Calculations on Sc4Ca2P3O2 [I4/mmm, No. 139] with DFT-r2SCAN yield a Drude plasma energy ħΩ_p of 2.71 eV, a vF,rms of 3.64 ×10⁵ m/s, a ρ0λ product of 26.1 ×10⁻¹⁶ Ω m², an ωp,min of 0.87 eV, a ħω_p (max) of 3.27 eV and a figure of merit ρλ along the optimal transport axis of 18.1 ×10⁻¹⁶ Ω m². With r2SCAN+rVV10, we obtain for V2PTe2 [R-3m, No. 166] a Drude plasma energy ħΩ_p of 1.65 eV, a vF,rms of 2.38 ×10⁵ m/s, a ρ0λ product of 46.0 ×10⁻¹⁶ Ω m², an ωp,min of 0.68 eV, a ħω_p (max) of 1.96 eV and a figure of merit ρλ along the optimal transport axis of 33.1 ×10⁻¹⁶ Ω m². With DFT-r2SCAN, we obtain for TiPdCu2 [Pmmn] a Drude plasma energy ħΩ_p of 3.71 eV, a vF,rms of 3.45 ×10⁵ m/s, a ρ0λ product of 13.9 ×10⁻¹⁶ Ω m², an ωp,min of 2.98 eV, a ħω_p (max) of 4.78 eV and a figure of merit ρλ along the optimal transport axis of 8.90 ×10⁻¹⁶ Ω m². Calculations on LaHf2Rh2 [I4/mmm] with DFT-r2SCAN yield a Drude plasma energy ħΩ_p of 3.63 eV, a vF,rms of 3.74 ×10⁵ m/s, a ρ0λ product of 15.0 ×10⁻¹⁶ Ω m², an ωp,min of 2.92 eV, a ħω_p (max) of 3.93 eV and a figure of merit ρλ along the optimal transport axis of 13.0 ×10⁻¹⁶ Ω m². Calculations on Zn5Rh4Ni [P4/mmm, No. 123] with DFT-r2SCAN yield a Drude plasma energy ħΩ_p of 5.79 eV, a vF,rms of 6.38 ×10⁵ m/s, a ρ0λ product of 9.83 ×10⁻¹⁶ Ω m², an ωp,min of 4.47 eV, a ħω_p (max) of 6.35 eV and a figure of merit ρλ along the optimal transport axis of 7.99 ×10⁻¹⁶ Ω m². Calculations on LaYbSn [I4/mmm] with DFT-r2SCAN yield a Drude plasma energy ħΩ_p of 1.16 eV, a vF,rms of 2.32 ×10⁵ m/s, a ρ0λ product of 88.2 ×10⁻¹⁶ Ω m², an ωp,min of 1.08 eV, a ħω_p (max) of 1.20 eV and a figure of merit ρλ along the optimal transport axis of 86.3 ×10⁻¹⁶ Ω m². Calculations on CrWV3 [C2/m, No. 12] with DFT-r2SCAN yield a Drude plasma energy ħΩ_p of 6.03 eV, a vF,rms of 4.24 ×10⁵ m/s, a ρ0λ product of 6.26 ×10⁻¹⁶ Ω m², an ωp,min of 5.06 eV, a ħω_p (max) of 6.56 eV and a figure of merit ρλ along the optimal transport axis of 5.12 ×10⁻¹⁶ Ω m². With DFT-r2SCAN, we obtain for Nb3ZrC4 [R-3m, No. 166] a Drude plasma energy ħΩ_p of 5.49 eV, a vF,rms of 6.33 ×10⁵ m/s, a ρ0λ product of 10.9 ×10⁻¹⁶ Ω m², an ωp,min of 5.27 eV, a ħω_p (max) of 5.60 eV and a figure of merit ρλ along the optimal transport axis of 10.5 ×10⁻¹⁶ Ω m². Calculations on Al3Ru9B8 [P-62m, No. 189] with DFT-r2SCAN yield a Drude plasma energy ħΩ_p of 3.21 eV, a vF,rms of 3.74 ×10⁵ m/s, a ρ0λ product of 18.5 ×10⁻¹⁶ Ω m², an ωp,min of 1.46 eV, a ħω_p (max) of 5.17 eV and a figure of merit ρλ along the optimal transport axis of 7.05 ×10⁻¹⁶ Ω m². Calculations on epsilon-titanium(II) oxide with r2SCAN+U yield a Drude plasma energy ħΩ_p of 1.35 eV, a vF,rms of 2.66 ×10⁵ m/s, a ρ0λ product of 79.5 ×10⁻¹⁶ Ω m², an ωp,min of 1.28 eV, a ħω_p (max) of 1.39 eV and a figure of merit ρλ along the optimal transport axis of 79.5 ×10⁻¹⁶ Ω m². With DFT-r2SCAN, we obtain for Au3CuBa2Ge4 [P-4m2, No. 115] a Drude plasma energy ħΩ_p of 4.51 eV, a vF,rms of 6.55 ×10⁵ m/s, a ρ0λ product of 16.5 ×10⁻¹⁶ Ω m², an ωp,min of 3.25 eV, a ħω_p (max) of 5.03 eV and a figure of merit ρλ along the optimal transport axis of 12.9 ×10⁻¹⁶ Ω m². Calculations on AlGaPd2Sr [P4/nmm, No. 129] with DFT-r2SCAN yield a Drude plasma energy ħΩ_p of 5.02 eV, a vF,rms of 6.55 ×10⁵ m/s, a ρ0λ product of 13.5 ×10⁻¹⁶ Ω m², an ωp,min of 3.12 eV, a ħω_p (max) of 5.74 eV and a figure of merit ρλ along the optimal transport axis of 10.2 ×10⁻¹⁶ Ω m². Calculations on AgPd3Mg4 [R-3m, No. 166] with DFT-r2SCAN yield a Drude plasma energy ħΩ_p of 7.54 eV, a vF,rms of 10.3 ×10⁵ m/s, a ρ0λ product of 9.18 ×10⁻¹⁶ Ω m², an ωp,min of 7.27 eV, a ħω_p (max) of 7.67 eV and a figure of merit ρλ along the optimal transport axis of 8.96 ×10⁻¹⁶ Ω m². With DFT-r2SCAN, we obtain for Cu4Y3Ge4 [Immm, No. 71] a Drude plasma energy ħΩ_p of 3.60 eV, a vF,rms of 4.78 ×10⁵ m/s, a ρ0λ product of 19.5 ×10⁻¹⁶ Ω m², an ωp,min of 2.86 eV, a ħω_p (max) of 3.93 eV and a figure of merit ρλ along the optimal transport axis of 16.7 ×10⁻¹⁶ Ω m². With DFT-r2SCAN, we obtain for NiSc [Pnma, No. 62] a Drude plasma energy ħΩ_p of 3.74 eV, a vF,rms of 3.52 ×10⁵ m/s, a ρ0λ product of 12.9 ×10⁻¹⁶ Ω m², an ωp,min of 2.94 eV, a ħω_p (max) of 4.27 eV and a figure of merit ρλ along the optimal transport axis of 10.5 ×10⁻¹⁶ Ω m². Calculations on Co2PdPt4Cu [P4mm] with DFT-r2SCAN yield a Drude plasma energy ħΩ_p of 6.14 eV, a vF,rms of 4.86 ×10⁵ m/s, a ρ0λ product of 7.59 ×10⁻¹⁶ Ω m², an ωp,min of 4.45 eV, a ħω_p (max) of 6.82 eV and a figure of merit ρλ along the optimal transport axis of 5.96 ×10⁻¹⁶ Ω m². With DFT-r2SCAN, we obtain for RuMn2Hf3 [Cmmm, No. 65] a Drude plasma energy ħΩ_p of 3.29 eV, a vF,rms of 3.65 ×10⁵ m/s, a ρ0λ product of 18.0 ×10⁻¹⁶ Ω m², an ωp,min of 2.79 eV, a ħω_p (max) of 3.66 eV and a figure of merit ρλ along the optimal transport axis of 14.0 ×10⁻¹⁶ Ω m². With DFT-r2SCAN, we obtain for Co2Zr4Hf3 [C2/m, No. 12] a Drude plasma energy ħΩ_p of 2.49 eV, a vF,rms of 2.28 ×10⁵ m/s, a ρ0λ product of 19.3 ×10⁻¹⁶ Ω m², an ωp,min of 1.84 eV, a ħω_p (max) of 3.23 eV and a figure of merit ρλ along the optimal transport axis of 12.0 ×10⁻¹⁶ Ω m². With DFT-r2SCAN, we obtain for Cr2MnB2 [P4/mbm] a Drude plasma energy ħΩ_p of 1.62 eV, a vF,rms of 1.81 ×10⁵ m/s, a ρ0λ product of 37.0 ×10⁻¹⁶ Ω m², an ωp,min of 1.49 eV, a ħω_p (max) of 1.85 eV and a figure of merit ρλ along the optimal transport axis of 30.8 ×10⁻¹⁶ Ω m². With DFT-r2SCAN, we obtain for InNi9Zr2 [P4/mmm, No. 123] a Drude plasma energy ħΩ_p of 2.26 eV, a vF,rms of 2.27 ×10⁵ m/s, a ρ0λ product of 28.2 ×10⁻¹⁶ Ω m², an ωp,min of 2.08 eV, a ħω_p (max) of 2.35 eV and a figure of merit ρλ along the optimal transport axis of 26.3 ×10⁻¹⁶ Ω m². Calculations on Pt8CoV2 [C2/m, No. 12] with DFT-r2SCAN yield a Drude plasma energy ħΩ_p of 3.12 eV, a vF,rms of 2.72 ×10⁵ m/s, a ρ0λ product of 15.1 ×10⁻¹⁶ Ω m², an ωp,min of 2.71 eV, a ħω_p (max) of 3.51 eV and a figure of merit ρλ along the optimal transport axis of 12.2 ×10⁻¹⁶ Ω m². With DFT-r2SCAN, we obtain for AuPd5H4 [C2/m, No. 12] a Drude plasma energy ħΩ_p of 5.07 eV, a vF,rms of 6.71 ×10⁵ m/s, a ρ0λ product of 13.3 ×10⁻¹⁶ Ω m², an ωp,min of 4.23 eV, a ħω_p (max) of 5.97 eV and a figure of merit ρλ along the optimal transport axis of 9.16 ×10⁻¹⁶ Ω m². With DFT-r2SCAN, we obtain for La6CoRu [R-3] a Drude plasma energy ħΩ_p of 2.39 eV, a vF,rms of 2.93 ×10⁵ m/s, a ρ0λ product of 27.0 ×10⁻¹⁶ Ω m², an ωp,min of 2.27 eV, a ħω_p (max) of 2.61 eV and a figure of merit ρλ along the optimal transport axis of 23.2 ×10⁻¹⁶ Ω m². With DFT-r2SCAN, we obtain for Y3RhPt2Ga2Sn [Amm2] a Drude plasma energy ħΩ_p of 3.70 eV, a vF,rms of 3.92 ×10⁵ m/s, a ρ0λ product of 16.1 ×10⁻¹⁶ Ω m², an ωp,min of 3.00 eV, a ħω_p (max) of 4.72 eV and a figure of merit ρλ along the optimal transport axis of 9.91 ×10⁻¹⁶ Ω m².